Relaxed structures from a DFT study of C substituting for Si at the coincidence interface of Pnma NiSi(010) with two sheets of graphene

They can include metastable forms and reference structures, such as a clean host or a free molecule. Learned potentials proposed many of the starting structures, and made any amorphous part.

A periodic cell (C85Ni65Si64), relaxed in r2SCAN+rVV10 with the first 58 atoms held:
214
Lattice="5.0979 5.5565 0 -10.1958 11.1131 0 0.3987 -1.5391 21.9629" pbc="T T T"
C 0.135 -0.316 16.065
C -0.919 0.656 16.063
C 1.834 1.535 16.065
C -0.594 2.065 16.065
C 0.781 2.507 16.068
C -3.021 2.595 16.069
C -1.647 3.036 16.068
C 3.533 3.387 16.069
C 1.106 3.917 16.067
C -1.322 4.446 16.077
C 2.48 4.359 16.07
C 0.053 4.889 16.073
C -3.749 4.976 16.093
C -2.375 5.417 16.093
C 2.805 5.77 16.07
C -4.802 5.947 16.101
C 0.378 6.3 16.075
C 1.752 6.742 16.068
C -2.049 6.828 16.102
C -0.675 7.27 16.094
C -4.477 7.357 16.11
C -3.103 7.799 16.105
C -6.905 7.886 16.104
C -5.531 8.328 16.111
C -0.35 8.68 16.095
C -7.959 8.858 16.09
C 1.024 9.122 16.084
C -2.778 9.209 16.11
C -5.206 9.739 16.106
C -1.403 9.651 16.106
C -3.831 10.181 16.111
C -7.634 10.268 16.077
C -6.26 10.71 16.086
C -1.078 11.061 16.106
C -8.687 11.239 16.065
C -3.506 11.59 16.111
C -2.132 12.033 16.112
C -5.935 12.12 16.08
C -4.56 12.562 16.097
C -6.988 13.09 16.068
C -4.235 13.972 16.084
C -5.289 14.943 16.072
Si -0.189 -0.457 19.531
Si -2.741 3.088 19.543
Si 2.358 3.109 19.535
Si -5.304 5.098 19.546
Si -0.199 5.089 19.543
Si -2.754 8.647 19.548
Si -7.851 8.66 19.534
Si -5.306 10.656 19.54
Ni 0.627 1.664 19.604
Ni -1.927 6.532 19.612
Ni 3.173 6.527 19.611
Ni -4.482 7.213 19.619
Ni 0.625 7.204 19.621
Ni -7.029 12.102 19.615
Ni -1.935 12.096 19.614
Ni -4.481 12.772 19.607
Si -3.171 4.703 0.845
Si -5.729 6.57 0.844
Si -0.621 6.565 0.848
Si -0.615 1.011 0.854
Ni -2.3 2.513 0.88
Ni 0.25 3.203 0.884
Si 1.93 4.706 0.851
Ni -7.41 8.074 0.888
Ni -2.307 8.072 0.876
Ni -4.86 8.759 0.874
Ni 0.247 8.757 0.871
Si -8.267 10.27 0.862
Si -3.181 10.268 0.851
Si -5.724 12.121 0.857
Ni -7.4 13.628 0.888
Ni -4.85 14.315 0.895
Si 1.202 1.927 2.538
Si -1.35 3.797 2.524
Ni -4.769 5.299 2.51
Ni 0.336 5.299 2.53
Ni -2.219 5.98 2.515
Ni 2.882 5.977 2.523
Si -3.909 7.483 2.521
Si 1.193 7.481 2.52
Si -1.359 9.356 2.517
Ni -9.865 10.858 2.534
Ni -4.775 10.853 2.53
Ni -7.311 11.53 2.547
Ni -2.222 11.538 2.531
Si -3.905 13.036 2.548
Si -6.452 14.903 2.54
Si -6.46 9.337 2.551
Si -0.64 1.016 4.19
Ni -2.316 2.523 4.171
Ni 0.242 3.203 4.187
Si -3.178 4.714 4.173
Si 1.945 4.697 4.198
Si -5.717 6.579 4.179
Si -0.622 6.584 4.168
Ni -7.421 8.084 4.239
Ni -2.309 8.086 4.169
Ni -4.853 8.752 4.184
Ni 0.237 8.765 4.173
Si -8.285 10.263 4.204
Si -3.189 10.271 4.189
Si -5.711 12.101 4.248
Ni -7.392 13.627 4.2
Ni -4.858 14.307 4.189
Si -1.383 3.799 5.846
Ni -4.758 5.302 5.825
Ni 0.328 5.301 5.807
Ni -2.217 6.002 5.809
Si 1.206 7.505 5.849
Si -6.418 9.433 5.841
Ni -9.898 10.854 5.832
Ni -7.354 11.531 5.82
Ni -2.222 11.543 5.813
Si 1.194 1.933 5.854
Si 3.8 3.715 5.913
Ni 2.868 5.969 5.872
Si -3.888 7.527 5.877
Si -1.38 9.375 5.854
Ni -4.712 10.854 5.869
Si -3.982 13.019 5.936
Si -5.77 6.556 7.412
Ni -7.391 8.126 7.373
Si -0.664 1.032 7.49
Ni 2.742 2.537 7.539
Ni 0.192 3.203 7.454
Si 1.906 4.66 7.501
Si -3.14 4.766 7.524
Si -0.627 6.598 7.454
Ni -2.321 8.149 7.532
Ni -4.83 8.838 7.547
Ni 0.231 8.795 7.464
Si -8.339 10.24 7.512
Ni -2.346 2.573 7.567
Si -3.166 10.402 7.638
Ni -4.828 14.102 7.74
Ni -5.152 11.544 8.32
C -6.215 13.054 8.839
Ni 0.316 -0.246 9.04
Ni 0.362 5.293 8.995
Ni -4.711 5.371 8.999
Ni 2.868 5.971 9.024
Si -6.423 9.682 9.048
Ni -7.481 11.682 9.025
Ni -2.109 6.12 9.102
Si 0.874 1.933 9.235
Si -1.375 3.901 9.177
Si 1.135 7.424 9.185
Si -3.881 7.465 9.193
Si -3.325 12.691 9.235
Si 3.702 3.895 9.259
Ni -6.122 7.469 9.466
Si -1.01 8.474 9.487
Si -1.759 10.783 9.561
Ni -5.171 13.464 10.303
C -5.532 13.438 12.506
C -4.146 13.881 12.53
C 0.216 -0.403 12.624
C 1.914 1.447 12.631
C 2.236 2.859 12.642
C 3.604 3.307 12.6
C 3.936 4.712 12.646
C -8.925 9.742 12.581
C -7.552 10.178 12.615
C -7.231 11.585 12.609
C -5.854 12.018 12.582
C -3.093 12.904 12.645
C 0.541 1.005 12.656
C -1.887 1.535 12.699
C -0.513 1.977 12.69
C -0.189 3.386 12.705
C 1.184 3.83 12.683
C -2.615 3.915 12.737
C -1.241 4.357 12.73
C 1.51 5.239 12.694
C 2.885 5.682 12.681
C -0.916 5.767 12.739
C 0.457 6.21 12.726
C -5.769 6.823 12.743
C 0.783 7.619 12.744
C -6.822 7.793 12.684
C 2.158 8.062 12.727
C -4.071 8.675 12.741
C -6.498 9.206 12.654
C -5.125 9.646 12.689
C -2.372 10.528 12.745
C -4.799 11.054 12.652
C -3.423 11.499 12.691
C -3.668 4.886 12.754
C -3.343 6.295 12.76
C -1.969 6.737 12.758
C -4.395 7.266 12.757
C -1.645 8.147 12.77
C -0.269 8.59 12.767
C -2.698 9.117 12.763
C 0.056 9.999 12.766
C -0.996 10.971 12.764
Si -0.928 2.233 21.149
Si -3.486 5.948 21.148
Si 1.618 5.943 21.15
Si -0.94 7.799 21.148
Si 1.613 0.402 21.152
Ni -4.375 3.766 21.158
Ni 0.728 3.764 21.16
Ni -1.823 4.421 21.16
Ni 3.285 4.424 21.162
Si -6.044 7.798 21.153
Ni -9.468 9.329 21.163
Ni -4.382 9.328 21.158
Ni -6.924 9.983 21.16
Ni -1.831 9.983 21.159
Si -3.492 11.515 21.154
Si -6.028 13.352 21.156

A periodic cell (C84Ni65Si65), relaxed in r2SCAN+rVV10 with the first 58 atoms held:
214
Lattice="5.0979 5.5565 0 -10.1958 11.1131 0 0.3987 -1.5391 21.9629" pbc="T T T"
C 0.135 -0.316 16.065
C -0.919 0.656 16.063
C 1.834 1.535 16.065
C -0.594 2.065 16.065
C 0.781 2.507 16.068
C -3.021 2.595 16.069
C -1.647 3.036 16.068
C 3.533 3.387 16.069
C 1.106 3.917 16.067
C -1.322 4.446 16.077
C 2.48 4.359 16.07
C 0.053 4.889 16.073
C -3.749 4.976 16.093
C -2.375 5.417 16.093
C 2.805 5.77 16.07
C -4.802 5.947 16.101
C 0.378 6.3 16.075
C 1.752 6.742 16.068
C -2.049 6.828 16.102
C -0.675 7.27 16.094
C -4.477 7.357 16.11
C -3.103 7.799 16.105
C -6.905 7.886 16.104
C -5.531 8.328 16.111
C -0.35 8.68 16.095
C -7.959 8.858 16.09
C 1.024 9.122 16.084
C -2.778 9.209 16.11
C -5.206 9.739 16.106
C -1.403 9.651 16.106
C -3.831 10.181 16.111
C -7.634 10.268 16.077
C -6.26 10.71 16.086
C -1.078 11.061 16.106
C -8.687 11.239 16.065
C -3.506 11.59 16.111
C -2.132 12.033 16.112
C -5.935 12.12 16.08
C -4.56 12.562 16.097
C -6.988 13.09 16.068
C -4.235 13.972 16.084
C -5.289 14.943 16.072
Si -0.189 -0.457 19.531
Si -2.741 3.088 19.543
Si 2.358 3.109 19.535
Si -5.304 5.098 19.546
Si -0.199 5.089 19.543
Si -2.754 8.647 19.548
Si -7.851 8.66 19.534
Si -5.306 10.656 19.54
Ni 0.627 1.664 19.604
Ni -1.927 6.532 19.612
Ni 3.173 6.527 19.611
Ni -4.482 7.213 19.619
Ni 0.625 7.204 19.621
Ni -7.029 12.102 19.615
Ni -1.935 12.096 19.614
Ni -4.481 12.772 19.607
Si -3.156 4.692 0.839
Si -5.726 6.568 0.833
Si -0.608 6.553 0.846
Si -3.179 10.253 0.837
Si -0.608 1.008 0.857
Ni -2.289 2.506 0.88
Ni 0.258 3.201 0.881
Si 1.938 4.71 0.855
Ni -7.409 8.073 0.872
Ni -2.296 8.059 0.86
Ni 0.261 8.746 0.865
Ni -4.86 8.753 0.874
Si -8.271 10.272 0.855
Si -5.729 12.127 0.852
Ni -7.402 13.631 0.889
Ni -4.851 14.319 0.887
Si 1.201 1.939 2.55
Si -1.327 3.78 2.531
Ni -4.758 5.283 2.492
Ni 0.352 5.288 2.533
Ni -2.202 5.963 2.507
Ni 2.899 5.976 2.538
Si -3.897 7.455 2.492
Si 1.211 7.472 2.519
Si -6.477 9.338 2.538
Si -1.343 9.342 2.492
Ni -9.86 10.864 2.54
Ni -4.778 10.851 2.513
Ni -7.32 11.535 2.538
Ni -2.218 11.533 2.495
Si -3.901 13.043 2.534
Si -6.446 14.907 2.54
Si -5.725 6.572 4.146
Ni -2.295 8.057 4.133
Ni -4.847 8.731 4.123
Si -3.149 10.226 4.117
Si -0.613 1.014 4.221
Ni -2.295 2.517 4.182
Ni 0.264 3.198 4.224
Si -3.167 4.697 4.16
Si 1.958 4.705 4.216
Si -0.601 6.566 4.169
Ni -7.433 8.075 4.221
Ni 0.247 8.749 4.159
Si -8.283 10.272 4.211
Si -5.717 12.129 4.192
Ni -7.389 13.646 4.21
Ni -4.859 14.313 4.19
Ni -4.692 10.804 5.694
Ni -4.771 5.283 5.786
Ni 0.344 5.302 5.833
Ni -2.217 5.996 5.789
Si -3.9 7.496 5.82
Si -1.392 9.349 5.824
Si -6.413 9.428 5.79
Ni -7.301 11.548 5.818
Ni -2.233 11.52 5.762
Si 1.261 1.953 5.922
Si -1.369 3.806 5.858
Ni 2.879 5.971 5.888
Si 1.215 7.506 5.851
Ni -9.879 10.86 5.864
Si -4.018 12.972 5.933
Si 3.817 3.697 5.958
Ni -7.4 8.117 7.309
Si -5.804 6.523 7.374
Si -0.644 6.611 7.447
Ni 0.215 8.805 7.441
Si -0.656 1.081 7.493
Ni 0.221 3.233 7.5
Si 1.946 4.661 7.538
Si -3.174 4.798 7.515
Ni -2.357 8.125 7.495
Ni -4.861 8.781 7.464
Si -8.277 10.274 7.502
Ni -2.347 2.614 7.565
Si -3.202 10.355 7.554
Ni 2.858 2.521 7.681
Ni -4.799 14.216 7.654
Ni -5.213 11.429 7.988
Ni 0.355 -0.17 9.033
Ni -4.793 5.332 8.988
Ni 0.357 5.328 8.989
Ni 2.856 6.068 9.012
Si -6.387 9.612 9.026
Si -1.405 3.97 9.149
Ni -2.145 6.163 9.098
Si -3.965 7.437 9.145
Si -3.475 12.758 9.125
Si 1.05 1.934 9.158
Si 1.104 7.468 9.178
Ni -7.485 11.52 9.193
Si 3.74 4.059 9.261
Ni -6.207 7.412 9.438
Si -1.048 8.505 9.45
Si -1.886 10.789 9.493
Si -5.868 12.919 9.503
Ni -4.511 14.386 10.408
C -9.092 9.867 12.611
C -4.32 14.002 12.603
C 0.044 -0.275 12.677
C 0.372 1.129 12.695
C 1.747 1.57 12.696
C -2.053 1.658 12.708
C -0.68 2.101 12.707
C 2.071 2.979 12.714
C 3.443 3.423 12.725
C -0.355 3.51 12.715
C -2.781 4.038 12.727
C 1.018 3.952 12.716
C -1.407 4.481 12.725
C 3.769 4.835 12.715
C -3.832 5.01 12.738
C 1.344 5.361 12.717
C 2.719 5.804 12.714
C -1.081 5.89 12.732
C 0.293 6.332 12.727
C -3.507 6.419 12.745
C -5.933 6.948 12.736
C -2.133 6.861 12.744
C -4.558 7.391 12.745
C 0.618 7.742 12.737
C -6.985 7.918 12.704
C 1.992 8.186 12.723
C -4.234 8.8 12.738
C -6.662 9.332 12.692
C -5.288 9.774 12.713
C -0.108 10.123 12.749
C -7.712 10.304 12.663
C -2.534 10.651 12.741
C -4.964 11.182 12.708
C -3.587 11.624 12.718
C -7.394 11.711 12.694
C -6.021 12.152 12.714
C -3.257 13.027 12.683
C -5.706 13.561 12.698
C -1.809 8.27 12.755
C -0.433 8.713 12.752
C -2.861 9.241 12.752
C -1.159 11.095 12.75
Si 1.613 0.402 21.15
Si -0.924 2.23 21.148
Si -3.485 5.943 21.143
Si 1.624 5.937 21.145
Si -6.043 7.801 21.149
Si -0.935 7.798 21.144
Si -3.494 11.513 21.149
Ni -4.369 3.762 21.155
Ni 0.734 3.76 21.154
Ni -1.816 4.418 21.156
Ni 3.29 4.423 21.161
Ni -9.468 9.328 21.16
Ni -4.382 9.328 21.161
Ni -6.924 9.985 21.156
Ni -1.831 9.982 21.154
Si -6.029 13.353 21.155

A periodic cell (C85Ni65Si64), relaxed in r2SCAN+rVV10 with the first 58 atoms held:
214
Lattice="5.0979 5.5565 0 -10.1958 11.1131 0 0.3987 -1.5391 21.9629" pbc="T T T"
C 0.135 -0.316 16.065
C -0.919 0.656 16.063
C 1.834 1.535 16.065
C -0.594 2.065 16.065
C 0.781 2.507 16.068
C -3.021 2.595 16.069
C -1.647 3.036 16.068
C 3.533 3.387 16.069
C 1.106 3.917 16.067
C -1.322 4.446 16.077
C 2.48 4.359 16.07
C 0.053 4.889 16.073
C -3.749 4.976 16.093
C -2.375 5.417 16.093
C 2.805 5.77 16.07
C -4.802 5.947 16.101
C 0.378 6.3 16.075
C 1.752 6.742 16.068
C -2.049 6.828 16.102
C -0.675 7.27 16.094
C -4.477 7.357 16.11
C -3.103 7.799 16.105
C -6.905 7.886 16.104
C -5.531 8.328 16.111
C -0.35 8.68 16.095
C -7.959 8.858 16.09
C 1.024 9.122 16.084
C -2.778 9.209 16.11
C -5.206 9.739 16.106
C -1.403 9.651 16.106
C -3.831 10.181 16.111
C -7.634 10.268 16.077
C -6.26 10.71 16.086
C -1.078 11.061 16.106
C -8.687 11.239 16.065
C -3.506 11.59 16.111
C -2.132 12.033 16.112
C -5.935 12.12 16.08
C -4.56 12.562 16.097
C -6.988 13.09 16.068
C -4.235 13.972 16.084
C -5.289 14.943 16.072
Si -0.189 -0.457 19.531
Si -2.741 3.088 19.543
Si 2.358 3.109 19.535
Si -5.304 5.098 19.546
Si -0.199 5.089 19.543
Si -2.754 8.647 19.548
Si -7.851 8.66 19.534
Si -5.306 10.656 19.54
Ni 0.627 1.664 19.604
Ni -1.927 6.532 19.612
Ni 3.173 6.527 19.611
Ni -4.482 7.213 19.619
Ni 0.625 7.204 19.621
Ni -7.029 12.102 19.615
Ni -1.935 12.096 19.614
Ni -4.481 12.772 19.607
Si -5.725 6.566 0.842
Si -8.276 10.266 0.849
Si -3.177 10.261 0.844
Si -5.728 12.124 0.848
Si -0.62 1.01 0.854
Ni -2.297 2.514 0.885
Ni 0.25 3.205 0.886
Si -3.162 4.707 0.855
Si 1.927 4.716 0.856
Si -0.621 6.556 0.855
Ni -7.409 8.071 0.872
Ni -2.302 8.065 0.878
Ni -4.854 8.755 0.878
Ni 0.253 8.754 0.88
Ni -7.406 13.632 0.883
Ni -4.856 14.317 0.878
Si 1.188 1.931 2.537
Si -1.343 3.787 2.539
Ni -4.767 5.296 2.514
Ni 0.339 5.295 2.541
Ni -2.21 5.974 2.542
Ni 2.888 5.978 2.544
Si -3.901 7.474 2.519
Si 1.205 7.476 2.524
Si -6.464 9.347 2.522
Si -1.361 9.353 2.515
Ni -9.868 10.859 2.533
Ni -4.772 10.852 2.522
Ni -7.324 11.534 2.525
Ni -2.223 11.535 2.516
Si -3.91 13.035 2.519
Si -6.456 14.911 2.528
Si -0.618 1.013 4.212
Ni -2.303 2.52 4.199
Ni 0.248 3.2 4.213
Si -3.167 4.694 4.182
Si 1.926 4.719 4.217
Si -5.735 6.568 4.174
Si -0.607 6.576 4.199
Ni -7.421 8.068 4.183
Ni -2.305 8.079 4.175
Ni -4.858 8.757 4.16
Ni 0.242 8.759 4.152
Si -8.281 10.26 4.187
Si -3.169 10.265 4.185
Si -5.727 12.128 4.176
Ni -7.406 13.639 4.185
Ni -4.863 14.31 4.176
Ni -4.771 5.294 5.796
Ni -2.221 5.988 5.815
Si -3.915 7.491 5.836
Si -6.453 9.331 5.835
Ni -4.784 10.843 5.813
Ni -7.321 11.525 5.832
Si 1.216 1.939 5.889
Si -1.344 3.788 5.888
Si 3.763 3.782 5.872
Ni 0.324 5.313 5.877
Ni 2.875 5.998 5.872
Si 1.194 7.52 5.872
Si -1.357 9.343 5.854
Ni -9.868 10.855 5.86
Ni -2.227 11.526 5.853
Si -3.923 13.034 5.87
Si -0.621 1.044 7.532
Ni 2.803 2.533 7.527
Si 1.927 4.705 7.522
Si -3.208 4.754 7.511
Si -5.685 6.528 7.516
Si -0.655 6.625 7.517
Ni -7.38 8.036 7.483
Ni -2.358 8.1 7.505
Ni -4.884 8.747 7.501
Ni 0.212 8.778 7.476
Si -8.261 10.213 7.506
Si -3.235 10.264 7.513
Si -5.757 12.087 7.507
Ni -4.843 14.289 7.531
Ni -2.307 2.569 7.555
Ni 0.272 3.187 7.572
Ni 0.385 -0.239 9.035
Ni 0.364 5.358 9.008
Ni 2.87 6.065 9.022
Ni -2.164 11.442 9.021
Si -1.367 3.935 9.099
Ni -4.735 5.29 9.115
Ni -2.204 6.024 9.051
Ni -4.794 10.87 9.089
Ni -7.311 11.396 9.113
Si 1.257 1.835 9.176
Si 3.665 4.032 9.17
Si -3.982 7.421 9.154
Si 1.154 7.492 9.246
Si -6.481 9.301 9.198
Si -3.702 13.007 9.231
Si -1.489 9.3 9.29
Ni -5.83 13.163 9.59
C 0.242 8.997 9.653
C 0.125 -0.359 12.676
C 0.448 1.05 12.681
C 1.823 1.493 12.684
C -1.979 1.58 12.684
C -0.604 2.022 12.682
C 2.147 2.903 12.682
C 3.522 3.346 12.678
C -0.28 3.432 12.688
C 1.095 3.874 12.683
C -2.708 3.962 12.71
C -1.333 4.404 12.702
C 3.847 4.755 12.68
C -3.76 4.933 12.725
C 1.419 5.284 12.686
C 2.794 5.726 12.681
C -1.008 5.813 12.708
C -3.435 6.341 12.722
C 0.367 6.256 12.703
C -2.06 6.784 12.715
C -5.862 6.872 12.721
C -4.487 7.313 12.721
C 0.691 7.666 12.718
C -6.914 7.843 12.712
C 2.066 8.108 12.702
C -1.735 8.195 12.724
C -0.36 8.637 12.733
C -4.163 8.724 12.716
C -2.788 9.166 12.72
C -6.59 9.253 12.703
C -5.215 9.695 12.707
C -9.018 9.782 12.683
C -0.036 10.047 12.733
C -7.643 10.225 12.69
C -2.463 10.576 12.72
C -1.088 11.018 12.726
C -4.89 11.104 12.696
C -3.516 11.547 12.709
C -7.32 11.634 12.682
C -5.944 12.075 12.676
C -3.191 12.957 12.705
C -5.62 13.487 12.67
C -4.243 13.93 12.689
Si -0.929 2.233 21.15
Si -3.483 5.947 21.149
Si -6.04 7.799 21.149
Si -3.492 11.509 21.146
Si 1.609 0.403 21.15
Ni -4.371 3.764 21.161
Ni 0.728 3.765 21.16
Ni -1.82 4.42 21.157
Ni 3.283 4.426 21.159
Si 1.619 5.945 21.153
Si -0.934 7.794 21.15
Ni -9.471 9.329 21.159
Ni -4.38 9.326 21.158
Ni -6.927 9.985 21.157
Ni -1.828 9.981 21.153
Si -6.034 13.357 21.152

A periodic cell (C84Ni65Si65), relaxed in r2SCAN+rVV10 with the first 58 atoms held:
214
Lattice="5.0979 5.5565 0 -10.1958 11.1131 0 0.3987 -1.5391 21.9629" pbc="T T T"
C 0.135 -0.316 16.065
C -0.919 0.656 16.063
C 1.834 1.535 16.065
C -0.594 2.065 16.065
C 0.781 2.507 16.068
C -3.021 2.595 16.069
C -1.647 3.036 16.068
C 3.533 3.387 16.069
C 1.106 3.917 16.067
C -1.322 4.446 16.077
C 2.48 4.359 16.07
C 0.053 4.889 16.073
C -3.749 4.976 16.093
C -2.375 5.417 16.093
C 2.805 5.77 16.07
C -4.802 5.947 16.101
C 0.378 6.3 16.075
C 1.752 6.742 16.068
C -2.049 6.828 16.102
C -0.675 7.27 16.094
C -4.477 7.357 16.11
C -3.103 7.799 16.105
C -6.905 7.886 16.104
C -5.531 8.328 16.111
C -0.35 8.68 16.095
C -7.959 8.858 16.09
C 1.024 9.122 16.084
C -2.778 9.209 16.11
C -5.206 9.739 16.106
C -1.403 9.651 16.106
C -3.831 10.181 16.111
C -7.634 10.268 16.077
C -6.26 10.71 16.086
C -1.078 11.061 16.106
C -8.687 11.239 16.065
C -3.506 11.59 16.111
C -2.132 12.033 16.112
C -5.935 12.12 16.08
C -4.56 12.562 16.097
C -6.988 13.09 16.068
C -4.235 13.972 16.084
C -5.289 14.943 16.072
Si -0.189 -0.457 19.531
Si -2.741 3.088 19.543
Si 2.358 3.109 19.535
Si -5.304 5.098 19.546
Si -0.199 5.089 19.543
Si -2.754 8.647 19.548
Si -7.851 8.66 19.534
Si -5.306 10.656 19.54
Ni 0.627 1.664 19.604
Ni -1.927 6.532 19.612
Ni 3.173 6.527 19.611
Ni -4.482 7.213 19.619
Ni 0.625 7.204 19.621
Ni -7.029 12.102 19.615
Ni -1.935 12.096 19.614
Ni -4.481 12.772 19.607
Si -0.629 1.021 0.838
Si -3.161 4.71 0.848
Si 1.918 4.721 0.843
Si -5.716 6.564 0.834
Si -0.619 6.561 0.844
Si -8.279 10.261 0.832
Si -3.172 10.256 0.832
Si -5.729 12.129 0.834
Ni -2.306 2.519 0.875
Ni 0.24 3.213 0.868
Ni -7.402 8.068 0.857
Ni -2.299 8.065 0.873
Ni -4.849 8.753 0.865
Ni 0.253 8.758 0.869
Ni -7.412 13.637 0.871
Ni -4.861 14.32 0.865
Si 1.176 1.941 2.514
Si -1.355 3.793 2.529
Ni -4.758 5.295 2.507
Ni 0.33 5.305 2.528
Ni -2.206 5.975 2.536
Ni 2.872 5.99 2.522
Si -3.899 7.475 2.514
Si 1.195 7.489 2.523
Si -6.454 9.35 2.495
Si -1.343 9.353 2.505
Ni -4.768 10.848 2.501
Ni -9.878 10.87 2.507
Ni -7.331 11.542 2.492
Ni -2.215 11.529 2.494
Si -3.91 13.024 2.486
Si -6.471 14.93 2.503
Ni -7.426 8.061 4.127
Si -8.28 10.245 4.123
Si -5.73 12.149 4.128
Ni -7.421 13.649 4.142
Ni -4.867 14.319 4.122
Si -0.64 1.038 4.172
Ni -2.317 2.535 4.205
Ni 0.234 3.219 4.188
Si -3.168 4.708 4.195
Si 1.903 4.743 4.206
Si -5.727 6.564 4.16
Si -0.604 6.563 4.213
Ni -2.287 8.074 4.152
Ni -4.858 8.753 4.156
Ni 0.246 8.757 4.17
Si -3.162 10.25 4.151
Ni -4.796 10.86 5.746
Ni -7.347 11.535 5.745
Si 1.187 1.952 5.848
Si 3.769 3.811 5.784
Ni -4.771 5.296 5.814
Ni -2.21 5.976 5.847
Si -3.866 7.485 5.8
Si -6.515 9.35 5.784
Ni -9.874 10.862 5.776
Ni -2.236 11.542 5.788
Si -3.935 13.041 5.832
Si -1.309 3.76 5.91
Ni 0.317 5.319 5.917
Ni 2.875 6.006 5.86
Si 1.184 7.522 5.898
Si -1.361 9.338 5.86
Ni -4.876 8.83 7.304
Ni 2.822 2.542 7.368
Si -5.758 6.677 7.393
Si -8.327 10.256 7.42
Si -0.552 0.991 7.523
Ni -2.266 2.509 7.548
Si -3.217 4.691 7.509
Si 1.958 4.661 7.497
Ni -7.465 8.146 7.515
Ni 0.183 8.768 7.539
Si -3.206 10.328 7.47
Si -5.873 11.948 7.47
Ni -4.888 14.259 7.499
Ni 0.327 3.091 7.643
Si -0.699 6.625 7.575
Ni -2.372 8.137 7.553
Ni 0.367 5.266 8.948
Ni -4.807 5.438 8.944
Ni 2.961 5.969 8.986
Ni -4.794 10.794 9.038
Ni -2.197 11.651 8.974
Ni 0.43 -0.273 9.062
Si -1.364 3.907 9.072
Ni -2.307 5.992 9.065
Si 1.219 7.323 9.125
Si -4.076 7.539 9.11
Si -3.964 12.938 9.142
Si 1.639 1.652 9.196
Si 3.708 3.937 9.176
Si -1.556 9.502 9.233
Ni -7.248 10.841 9.231
Si -6.127 8.861 9.331
Ni -6.172 12.957 9.483
Si 0.513 9.203 10.16
C 0.232 -0.465 12.705
C 0.557 0.945 12.714
C 1.932 1.387 12.72
C -0.495 1.917 12.732
C 2.256 2.797 12.724
C 3.63 3.24 12.72
C -0.171 3.326 12.746
C 1.204 3.768 12.733
C 3.955 4.649 12.717
C 1.528 5.177 12.747
C 2.903 5.62 12.734
C -6.806 7.737 12.749
C -6.482 9.148 12.736
C -5.107 9.59 12.747
C -8.91 9.676 12.705
C -7.535 10.119 12.716
C -4.783 10.999 12.733
C -3.408 11.442 12.747
C -7.212 11.528 12.717
C -5.836 11.97 12.718
C -3.083 12.851 12.734
C -5.512 13.381 12.714
C -4.137 13.823 12.715
C -1.87 1.473 12.751
C -2.596 3.855 12.823
C -1.223 4.298 12.784
C -3.647 4.829 12.848
C -0.898 5.707 12.795
C 0.476 6.148 12.789
C -3.326 6.236 12.816
C -1.951 6.678 12.809
C -5.754 6.766 12.782
C -4.379 7.208 12.791
C 0.802 7.555 12.833
C 2.176 8.001 12.809
C -1.629 8.087 12.824
C -4.054 8.617 12.773
C -2.68 9.059 12.794
C 0.072 9.943 12.847
C -2.355 10.47 12.781
C -0.982 10.915 12.81
C -0.254 8.527 12.851
Si 1.607 0.403 21.143
Si -0.934 2.238 21.142
Si -3.482 5.944 21.143
Si 1.616 5.946 21.149
Si -6.039 7.804 21.142
Si -0.933 7.797 21.144
Si -3.491 11.506 21.139
Si -6.037 13.362 21.146
Ni -4.368 3.764 21.151
Ni 0.726 3.766 21.151
Ni -1.819 4.423 21.154
Ni 3.28 4.43 21.152
Ni -9.474 9.329 21.153
Ni -4.379 9.325 21.151
Ni -6.928 9.987 21.154
Ni -1.826 9.981 21.15
